Simulation summary

transition state of the gas-phase abstraction reaction between CoCl2 and SiH3 to give CoCl and SiH3Cl, via the spin-triplet route / ωB97X-D3(BJ) / d(Co–Cl) of the breaking bond: 2.13 Å / Mayer bond order of the breaking Co–Cl bond: 0.74 / incipient Si–Cl bond distance: 2.46 Å / Mayer bond order of the incipient Si···Cl bond: 0.49
intermediate minimum on the potential energy surface for the gas-phase ligand exchange CoCl2 + AlH3 → CoHCl + AlH2Cl, quartet, with both the old and the new bonds / ωB97X-D3(BJ) / interatomic distance R(Co-Cl) for the bond cleaved during the reaction: 2.30 Å / Co-Cl MBO (bond broken on reaction): 0.60 / interatomic distance R(Al-H) for the bond cleaved during the reaction: 1.73 Å / Al-H MBO (bond broken on reaction): 0.47 / Co–H distance (bond formed in the reaction): 1.69 Å / Mayer bond index of the Co-H bond that the reaction creates: 0.49
the reactant complex of the gas-phase protolysis Co(tmeda)Cl2 + N2H4 → Co(NH2NH)(tmeda)Cl + HCl, quartet; tmeda: tetramethylethylenediamine / ωB97X-D3(BJ) / interatomic distance R(Co-Cl) for the bond cleaved during the reaction: 2.31 Å / Co-Cl MBO (bond broken on reaction): 0.71 / interatomic distance R(H-N) for the bond cleaved during the reaction: 1.02 Å / H-N MBO (bond broken on reaction): 0.97 / Co–N distance (bond formed in the reaction): 2.17 Å / Mayer bond index of the Co-N bond that the reaction creates: 0.41
gaseous CoCl2(CO) / PBE0-D3(BJ) (remark: a ground state's spin is unsure) / d_Co-Cl (central atom-ligand bond): 2.128 Å / d_Co-C (central atom-ligand bond): 2.037 Å / partial charge on the central Co from IAO population analysis: 1.18 e / Q_Bader of the central Co: 1.17 e
gaseous CoCl(CO)⁺, quartet, cation of: carbonylchlorocobalt / ωB97X-D3(BJ) / Co–Cl interatomic distance: 2.051 Å / Co–C interatomic distance: 2.084 Å / C-Co-Cl bond angle: 168 degrees
first-order saddle point along the gas-phase silylation pathway from CoCl2 + SiH4 to Co(SiH3)Cl + HCl, quartet path / ωB97X-D3(BJ) / d(Co–Cl) of the breaking bond: 2.40 Å / Mayer bond order of the breaking Co–Cl bond: 0.50 / d(H–Si) of the breaking bond: 2.13 Å / Mayer bond order of the breaking H–Si bond: 0.18 / incipient Co–Si bond distance: 2.46 Å / Mayer bond order of the incipient Co···Si bond: 0.77
gaseous CoCl(tmeda)⁺, quartet, cation of: chloro(tetramethylethylenediamine)cobalt / ωB97X-D3(BJ) / Co–Cl interatomic distance: 2.099 Å / shortest center-to-ligand Co-N distance: 2.043 Å / max. central atom-ligand distance d(Co-N): 2.048 Å / smallest angle between Co–Cl and Co–N bonds at the same Co atom: 135 degrees / maximum Cl–Co–N valence angle: 136 degrees / θ(N–Co–N): 89 degrees
gaseous CoCl2(AsH3)⁺, quintet, cation of: (arsine)dichlorocobalt / ωB97X-D3(BJ) (remark: a ground state's spin is unsure) / central atom–ligand distance d(Co–Cl): 2.045 Å / Co–As interatomic distance: 2.485 Å / smallest angle between Co–As and Co–Cl bonds at the same Co atom: 105 degrees / maximum As–Co–Cl valence angle: 106 degrees / θ(Cl–Co–Cl): 148 degrees
gaseous CoCl3, name: cobalt trichloride / ωB97X-D3(BJ) / central atom–ligand distance d(Co–Cl): 2.083 Å / θ(Cl–Co–Cl): 120 degrees
gas-phase protolysis Co(acac)2 + HCl → Co(acac)Cl + Hacac, Hacac: acetylacetone (enol), acac: acetylacetonate / ωB97X-D3(BJ) / d(Co–Cl) of the new bond in the first product: 2.14 Å / MBO of the newly formed Co–Cl bond in product 1: 1.01 / Hirshfeld charge of Co in the first product: 0.42 e / r(H–O) for the bond formed in the second product: 1.01 Å / MBO(H–O) for the new bond in the second product: 0.86
gas-phase reaction between CoCl2 and SiH2 yielding the insertion product Co(SiH2Cl)Cl / ωB97X-D3(BJ) / bond length r(Co–Cl) (reactant 1, reacting bond): 2.09 Å / BO_Mayer(Co–Cl) of the reacting bond in reactant 1: 1.13 / first reactant's Hirshfeld charge on cobalt: 0.44 e
gas-phase silyl group transfer between CoCl2 and SiH4 producing Co(SiH3)Cl and HCl / ωB97X-D3(BJ) / bond length r(Co–Cl) (reactant 1, reacting bond): 2.09 Å / BO_Mayer(Co–Cl) of the reacting bond in reactant 1: 1.13 / first reactant's Hirshfeld charge on cobalt: 0.44 e / length of the hydrogen–silicon bond that reacts in the second reactant: 1.48 Å / MBO of the reacting H–Si bond in reactant 2: 0.96